Calculated properties

Compound & Symmetry & Method & Result \\
\hline
RbVO6S & P212121 & HSE & electronic permittivity 2.94; refractive index 1.71; birefringence 0.127; reflectance below the gap 0.069; electronic polarisability 12.6 Å³ per formula unit \\
InAl3P4 & P-43m & r²SCAN & static dielectric constant 10.2 \\